Computed values

| compound | symmetry | system | method | result |
|---|---|---|---|---|
| Hg$_{2}$SnS$_{2}$Te | P3m1 | - | r2SCAN | N(E) within ~0.2 eV of E$_{F}$ 0.250 states/eV per atom |
| TiMo$_{3}$ | Fm$\bar{3}$m | under 5 GPa | HSE06 | N(E) within ~0.2 eV of E$_{F}$ 0.653 states/eV per atom; average band velocity magnitude at E$_{F}$ 6.680 10⁵ m/s |
| Zr$_{4}$MnPdP$_{2}$ | Pm | - | r2SCAN | N(E) within ~0.2 eV of E$_{F}$ 0.545 states/eV per atom; spin polarisation in the vicinity of the Fermi level 2.87 %; maximum site-projected spin moment 3.157 μ_B |
| ordered Sr$_{0.5}$Ca$_{0.5}$CuO$_{2}$ | I4/mmm | - | r²SCAN+D3(BJ) | N(E) within ~0.2 eV of E$_{F}$ 0.183 states/eV per atom |
| LaRuPbSi | P2$_{1}$/m | - | LDA | N(E) within ~0.2 eV of E$_{F}$ 0.430 states/eV per atom |
| Nb2MnIn | P4/mmm | -0.5% biaxial strain in the (001) plane | mTASK | N(E) within ~0.2 eV of E$_{F}$ 0.605 states/eV per atom; average band velocity magnitude at E$_{F}$ 4.440 10⁵ m/s |
| Zr$_{2}$TiGe$_{2}$ | P4/mbm | - | r2SCAN | N(E) within ~0.2 eV of E$_{F}$ 0.908 states/eV per atom |
| cubic Laves phase NbCo$_{2}$ | - | - | PBEsol | N(E) within ~0.2 eV of E$_{F}$ 1.562 states/eV per atom |